Calculated properties

formula	space group	case	theory	remark	result
GeSi2N4	Pm	under biaxial strain of +0.75% in the (100) plane	GFN1-xTB (tight binding)	-	orientationally averaged effective hole mass (harmonic average) 1.936 m_e; ΔE vs. the undeformed cell 1.175 meV atom⁻¹; mean biaxial stress (tension positive) 2.188 GPa
rutile TiO2	P4_2/mnm	under biaxial strain of +1% in the (001) plane	MACE-MPA-0 (machine-learned potential)	-	lowest Γ-point phonon frequency excluding acoustic modes (imaginary reported as negative) -120.5 cm^-1
Ba2LiOsO6	Fm-3m	under biaxial strain of +1.5% in the (111) plane	PBEsol	doubtful: the smearing may have much effect on the result	largest local magnetic moment (spin contribution) 0.000 μB
CoAl	P213	-0.5% uniaxial strain along [001]	EAM (force field)	-	ΔE vs. the undeformed cell 0.014 meV atom⁻¹; uniaxial stress (tension positive) -0.288 GPa
SrHgPBr	Pmm2	-2% uniaxial deformation along [010]	PBE+D3(BJ)	-	a-axis lattice constant 4.559 Å; b lattice parameter 5.799 Å; lattice constant c 4.333 Å; density ρ 5.785 g/cc; ⟨dNN⟩ 2.757 Å; shortest center-to-vertex distance in the Br coordination polyhedron 3.076 Å
SiGe5	P21	-	PET-MAD-S 1.6 (machine-learned potential)	-	ΔHf 0.22 eV per atom
Mg5S2Se2Te	R3m	-	PET-OMat-S (machine-learned potential)	without LO-TO splitting	highest-frequency Γ mode without LO–TO splitting 374 cm^-1
Li2Mn2Si2O7	Ama2	-	PBE+U	-	a-axis lattice constant 13.38 Å; b lattice parameter 8.600 Å; lattice constant c 5.089 Å
antiperovskite Sr3PbO	-	-	PBEsol	-	polycrystalline longitudinal elastic wave velocity vl 4.018 km s⁻¹; polycrystalline transverse sound velocity 2.510 km s⁻¹; θD from elastic constants 274.7 K
CaSc2ZrO6	P4/mmm	-	PBEsol	-	calculated bandgap energy 1.43 eV
Sr2ZrPbO6	P4/mmm	-	MACE-MPA-0 (machine-learned potential)	without LO-TO splitting	highest-frequency Γ mode without LO–TO splitting 701 cm^-1
Li4GeO4	P-1	-	PBEsol	-	CBM effective mass 0.58 m_e